At the HSE06-D3(BJ)//r2SCAN+rVV10 level, the etch step (*Si)3SiBr + Br(g) → (*Si)2SiBr2 + *Si• (Br• breaking the Si-Si back bond) on Si(111):Br with one Br per top Si (1.15 nm² slab cell) (remark: this method missed its lab check on barriers; a higher saddle may lie on the way; a lower path may exist; its electronic state is in doubt; semilocal DFT tends to lower or remove radicals' barriers; the saddle covers only part of the step) shows an E_a from the adsorbed state of 2.49 eV.

At the r2SCAN+rVV10 level, the reaction Br* + H* → HBr(g) (recombinative desorption) at neighbouring atoms of two dimers in one row (Si-Br and Ge-H) on H-terminated Si(001)-(2×1) except at the reaction site (in-plane supercell area 2.36 nm²) (remark: this method missed its lab check on barriers; no saddle was found) shows an activation energy barrier (E_a) of 2.94 eV.

At the r2SCAN+rVV10 level, the reaction Ru(PhEt)(Et-chd) → Ru(PhEt)* + Et-chd* (Ru(PhEt)(Et-chd) = (1-ethyl-1,4-cyclohexadiene)(ethylbenzene)ruthenium) at a full inhibitor layer of aniline (bound by aniline → C6H6N* + ½ H2; 4.5 per nm²), less one molecule per cell, on bare TiN(100) (1.78 nm² cell) (remark: not checked against measurements; a higher saddle may lie on the way; from a constrained structure, not a true saddle; its electronic state is in doubt) shows an activation barrier relative to the adsorbed state of 2.57 eV.

At the rev-vdW-DF2//r2SCAN+rVV10 level, the reaction Ru(C6H6)(chd) → Ru(C6H6)* + chd (with further changes of bonds; Ru(C6H6)(chd) = (benzene)(1,3-cyclohexadiene)ruthenium) on methylated amorphous SiO2 (a model of SiOCH), with 2.8 Si-CH3 and 1.4 OH per nm² (1.45 nm² cell) (remark: r2SCAN+rVV10 missed its lab check on barriers; a lower path may exist; one patch of a glass that a learned potential made; other bonds change too; the slab may have a lower form) shows an activation barrier relative to the adsorbed state of 2.02 eV and a ΔE_TS (vs. separated reactants) of 1.33 eV.

At the optB88-vdW//r2SCAN+rVV10 level, the reaction N-H* + ZrCl4 → N-ZrCl3* + HCl on amorphous Si3N4 film surface with NH2 and NH site densities of 4.3 and 4.3 nm⁻², respectively (in-plane cell area 1.16 nm²) (remark: r2SCAN+rVV10 missed its lab check on barriers; an unconfirmed saddle; its edge-sharing tetrahedra may be unusually reactive; one patch of a glass that a learned potential made; the slab has a lower form) shows an activation barrier relative to the adsorbed state of 1.10 eV and a ΔE_TS (vs. separated reactants) of -0.94 eV.

According to RPBE//r2SCAN+rVV10, the reaction SiH4(g) → SiH3* + H* (dissociative adsorption; SiH3 goes to the C atom and H to the Si atom) at an atom of a step's edge and a top atom bonded to it (bare C and bare Si) on stepped 4H-SiC(0001) surface with bilayer steps, H-terminated except at the reaction site (in-plane supercell area 2.62 nm²) (remark: r2SCAN+rVV10 missed its lab check on barriers) has an E_a from the adsorbed state of 0.27 eV, a relative energy of the transition state (zero = separated reactants) of 0.28 eV and a barrier for the reverse reaction of 2.07 eV.

According to r2SCAN+rVV10, the etch step HCl(g) → Cl (on 1 Al) + H (on 1 N) (HCl splitting its H-Cl bond, starting over Al and N) on bare AlN(10-10) slab (A_cell = 0.93 nm²) (remark: not checked against measurements; no saddle was found) has an E_act (measured from the beginning of the reaction pathway) of 0.00 eV.

At the r2SCAN+rVV10 level, the reaction PH2(tBu) → C4H10P* + H* (by P-H scission, with the H going to the surface's O; PH2(tBu) = (tert-butyl)phosphine) on a-HfO2 (6.7 OH/nm²) (in-plane cell area 1.19 nm²) (remark: this method missed its lab check on barriers; one patch of a glass that a learned potential made; other bonds change too) shows an activation barrier relative to the adsorbed state of 1.05 eV and a ΔE_TS (vs. separated reactants) of 0.04 eV.